* amorphous 5:1:3 indium-gallium-zinc oxide, O atom (bonded to 1 In and 3 Zn; 3.92 Å from the defect) at interstitial H (charge -1; as a hydroxyl; nearest metals Zn at 2.6 Å, In at 2.6 Å, Ga at 2.6 Å, Zn at 2.6 Å and Ga at 2.7 Å): LAK on r2SCAN geometries (remark: such values missed their lab check; a learned potential made the glass; it may ionize in a larger cell; metals trap two of the electrons, and in HSE06 such forms are almost never as stable as charge +1; includes a lasting rearrangement of the glass) quadrupole coupling C_Q of ¹⁷O 2.92 MHz
* [Mg(NO$_3$)(OH)(H$_2$O)$_4$](aq), octahedral, singlet, ligand bound by 1 O; ligand, in any protonation state: nitrate: ωB97M-V/SMD//B3LYP-D4 with no outer waters HOMO energy -9.905 eV, LUMO energy (may be a diffuse state) 0.579 eV, continuum solvation energy -160.3 kJ/mol, dipole moment 5.89 D
* adsorbate-free MgO(100), band of the rock of CH3 bonded to Si (mixed with the antisymmetric Si-C stretch of CH3 bonded to Si; the 2nd highest in wavenumber of 3 such; one mode per cell) at the reacting site after the step SiMe3(NMe2) → SiMe3* + NMe2*, 1.4 nm² surface cell: rev-vdW-DF2 (remark: such values missed their lab check in r2SCAN+rVV10; the product may have lower forms) harmonic wavenumber 769 cm-1
* monoclinic HfO$_2$ in P2$_1$/c, Br at the O position, charge 0, spin 1/2, on the O site with 3 Hf at a mean 2.08 Å, about C1 symmetry, nucleus: O with 4 Hf at 2.08 to 2.29 Å, 2.08 Å from the atom with the most spin: HSE06 hybrid DFT isotropic ¹⁷O hyperfine coupling a 0.72 MHz, axial ¹⁷O hyperfine coupling b (A∥ = a + 2b) -7.08 MHz, quadrupole coupling eQVzz/h of ¹⁷O -0.51 MHz, field-gradient asymmetry η 0.55, net spin on the atom (in its Voronoi cell) 0.079 electrons, net p spin on the atom (in its PAW sphere) 0.017 electrons
* OH-terminated α-cristobalite SiO$_2$(101) with 4.9 single Si-OH groups per nm², band of the O-H stretch of OH bonded to Hf and Si (one mode per cell) at the reacting site after the step O-Hf(OMe)3* → O-HfH(OMe)2* + H2C=O (earlier: Hf(OMe)4 monomer binds at O-H and loses OMe as MeOH), 1.6 nm² surface cell: DFT (PBEsol) (remark: not checked against measurements; another conformer than in r2SCAN+rVV10; the product may have lower forms; rough, from few k-points) infrared intensity (per cell, summed over both in-plane directions) 180 km/mol
* interstitial O near the interface of HfO2/SiO2 on Si(110), 4.1 Å into the amorphous HfO2 from interface 3, the second interface of SiO2 with HfO2, bonded to 2 Hf + 1 O at charge 0, bonded to 3 Hf at charge -2: HISS (remark: one site in one model; shallow levels aren't counted; the defect moves or rebonds away from this site; its depth differs with its charge) stable charge across the gap of Si -2 e
* a-Ga-Zn-O (cation ratio Ga:Zn = 1:1), O atom (bonded to 1 Ga and 2 Zn; 2.77 Å from the defect) at an O vacancy holding one H (charge +1; as H on metal; the missing O was bonded to 1 Ga and 2 Zn; nearest metals Ga at 1.7 Å, Zn at 2.0 Å, Zn at 2.2 Å, Zn at 2.9 Å and Zn at 3.8 Å): HSE06 on r2SCAN geometries (remark: such values missed their lab check; a learned potential made the glass) quadrupole coupling C_Q of ¹⁷O 5.50 MHz
* A-type La$_2$O$_3$, pair made of N at the O position and N at the O position, charge +1, spin 1/2, on the O site with 6 La at a mean 2.73 Å and the O site with 4 La at a mean 2.39 Å, about Cs symmetry, nucleus: N with 1 N at 1.36 Å and 3 La at 2.34 to 2.50 Å, part of the defect, 1.36 Å from the atom with the most spin: HSE06 hybrid DFT (remark: this charge is never the stable one) principal ¹⁴N hyperfine value (smallest in size) -8.81 MHz, principal ¹⁴N hyperfine value (middle in size) -10.3 MHz, principal ¹⁴N hyperfine value (largest in size) 46.2 MHz, core-polarization part of the isotropic ¹⁴N hyperfine coupling -18.5 MHz
* 4H-SiC in P63mc, B on C's site next to Be on Si's site, in its lowest form at each charge: HSE06 hybrid DFT (remark: not checked against measurements) transition level above valence band (-1/-2) 2.12 eV, pressure coefficient of the transition level's height above the valence band (-1/-2) 0 meV/GPa, pressure coefficient of the transition level's depth below the conduction band (-1/-2) 3 meV/GPa
* gaseous InMe2Ph, name: dimethyl(phenyl)indium: G0W0@ωB97X-D3(BJ)//ωB97X-D3(BJ) (remark: not checked against measurements) binding energy of occupied level 8 (counted from the highest, with levels of like energy grouped) 13.8 eV, binding energy of occupied level 9 (counted from the highest, with levels of like energy grouped) 14.2 eV, binding energy of occupied level 10 (counted from the highest, with levels of like energy grouped) 14.6 eV, binding energy of occupied level 11 (counted from the highest, with levels of like energy grouped) 15.2 eV, binding energy of occupied level 12 (counted from the highest, with levels of like energy grouped) 16.9 eV, binding energy of occupied level 13 (counted from the highest, with levels of like energy grouped) 19.1 eV
* W-doped MgZnO$_2$ (Pmc2₁) with 3.12% of the Mg sites replaced by W (6.6×10²⁰ cm⁻³), ordered alloy, periodic array of neutral dopants, at the undoped r2SCAN lattice, site symmetry m: r2SCAN meta-GGA (remark: not checked against measurements; another form is close in energy, and other methods may prefer it) change from spin-orbit coupling in the Fermi level's depth in the band (undoped host with as many electrons in rigid bands) 0.000 eV
* amorphous 1:2:1 indium-gallium-zinc oxide, O atom (bonded to 2 In, 1 Ga and 1 Zn at 2.07 to 2.20 Å), pristine, quenched model 8: r2SCAN meta-GGA (remark: such values missed their lab check; a learned potential made the glass) quadrupole coupling C_Q of ¹⁷O 2.28 MHz, field-gradient asymmetry η 0.49
* HfZrO$_4$ in Pc, pair made of La at the Zr position and Ti at the Hf position, polar orthorhombic phase, Hf and Zr in alternate (001) planes, charge 0, spin 1/2, about C1 symmetry, nucleus: Ti with 7 O at 1.82 to 2.59 Å, part of the defect, 2.59 Å from the atom with the most spin: HSE06 hybrid DFT (remark: not checked against measurements; a lower, rearranged state exists) quadrupole coupling eQVzz/h of ⁴⁷Ti -23.9 MHz, field-gradient asymmetry η 0.68
* interstitial H near the interface of pseudomorphic Ge on Si(001), 6.8 Å into the Si from interface 1, bonded to 2 Si at charge +1, bonded to 1 Si at charge -1: TASK (remark: one site in one model; shallow levels aren't counted) stable charge across the gap of Ge -1 e
* AlN, Pt at the Al position, spin magnetic moments of 3 and 2 μB in charge states 0 and -1, respectively: r2SCAN meta-GGA mass-weighted displacement ΔQ between the charge states (0/-1) 3.13 amu^½ Å, largest displacement of an atom between the charge states (0/-1) 0.20 Å
* interstitial H near the interface of SiO2 on Ge(001), 2.4 Å into the amorphous SiO2 from interface 2, bonded to 1 O at charge +1, bonded to 1 H at charge -1: HSE06 hybrid DFT (remark: one site in one model; the defect moves or rebonds away from this site) net spin moment (charge state -1) 0.00 μB, length of the H atom's shortest bond, to H (charge state -1) 0.745 Å, intrinsic atomic orbital (IAO) charge of the H atom (charge state -1) 0.01 e